1. Co/Si-terminated CoSi2(110) with adsorbed CH3CH(CH3)NH: optB88-vdW//rev-vdW-DF2 (remark: the same calculation in rev-vdW-DF2 missed its lab check) formation energy relative to CH4(g), NH3(g) and H2(g) 0.57 eV
2. Ga on As's site near the interface of Al2O3 on cation-terminated In0.5Ga0.5As(001), 0.7 Å into the In0.5Ga0.5As from interface 2, the lower cation-terminated (001) face of In0.5Ga0.5As against Al2O3, at a site bonded to 2 Ga + 2 In, Fermi level at the VBM of In0.5Ga0.5As, against α-Ga and grey As: HISS (remark: one site in one model; includes a wider rearrangement of the stack; the defect moves or rebonds away from this site; not converged with the cell's size; a hybrid's energy for a metal is a doubtful reference; not checked against measurements) E^f (q = +2) 0.10 eV, E^f (q = +1) 0.93 eV
3. atomic H adsorbed on Ru(10-15) precovered with 1.8 (EtCp) per nm², 1.69 nm² cell: optB88-vdW//rev-vdW-DF2 (remark: the same calculation in rev-vdW-DF2 missed its lab check on clean surfaces) formation energy relative to H2(g) -0.60 eV
4. adsorbed BH2 on Rh(111) with preadsorbed F at 11.9 atoms/nm², 1.01 nm² cell: RPBE//rev-vdW-DF2 (remark: the same calculation in rev-vdW-DF2 missed its lab check on clean surfaces) formation energy w.r.t. BH3(g) + H2(g) -0.27 eV, change in adsorption energy relative to the clean surface (positive = weaker binding) 1.56 eV
5. CH2 on the CH3-modified NiSi2(111) slab (silicon termination, initial CH3 surface density 3.5 per nm²), 1.15 nm² cell: r2SCAN+rVV10//rev-vdW-DF2 (remark: the same calculation in rev-vdW-DF2 missed its lab check on clean surfaces) formation energy w.r.t. CH4(g) + H2(g) 1.12 eV, change in adsorption energy relative to the clean surface (positive = weaker binding) -0.01 eV
6. C-for-Si substitution in the near-interface region of the SiO2/4H-SiC(11-20) stack, 2.0 Å into the amorphous SiO2 from interface 2, at a site bonded to 1 C + 3 O, Fermi level at the VBM of 4H-SiC, against graphite and Si: DFT (r2SCAN) (remark: one site in one model; includes a wider rearrangement of the stack; not converged with the cell's size; its depth differs with its charge; not checked against measurements) E^f (q = -1) 9.36 eV
7. F on O's site in amorphous InGaZnO4 (cooled at 270 K/ps), mean over sites, Fermi level at the conduction band minimum, against ½F2 and ½O2: HSE06 (relaxed in HSE06) (remark: a learned potential made the glass; not checked against measurements) defect formation energy E^f[X^q] for q = +1 -0.78 eV
8. Al/Ru-terminated RuAl(110) with adsorbed RuCl(CO): RPBE//rev-vdW-DF2 (remark: the same calculation in rev-vdW-DF2 missed its lab check) formation energy referenced to solid Ru and gas-phase CH4, H2O, HCl and H2 1.37 eV
9. BOC(CF3)(CHC(CF3)(O))* on Ir(100): optB88-vdW//rev-vdW-DF2 (remark: the same calculation in rev-vdW-DF2 missed its lab check) formation energy, gas references BH3, H2O, CH4, HF and H2 5.34 eV
10. SiH2CH3* on Co/Si-terminated CoSi(100) precovered with 4.3 PF3/nm², 1.17 nm² cell: rev-vdW-DF2 (remark: this method missed its lab check on clean surfaces) formation energy relative to CH4(g), SiH4(g) and H2(g) -0.54 eV, change in adsorption energy relative to the clean surface (positive = weaker binding) 0.49 eV
11. H* on Si-terminated NbSi2(10-12) with Cl preadsorbed at a coverage of 5.2 nm⁻², 1.53 nm² cell: r2SCAN+rVV10//rev-vdW-DF2 (remark: the same calculation in rev-vdW-DF2 missed its lab check on clean surfaces) formation energy relative to H2(g) -0.21 eV, change in adsorption energy relative to the clean surface (positive = weaker binding) 0.33 eV
12. one H captured at an O vacancy in the amorphous phase of In2O3 (cells of 150 atoms), mean over sites, Fermi level at the conduction band minimum, against ½O2 and ½H2: hybrid DFT (HSE06) (remark: a learned potential made the glass; not checked against measurements; some of its traps are shallow in r2SCAN, and may ionise in a larger cell) defect formation energy E^f[X^q] for q = -1 5.03 eV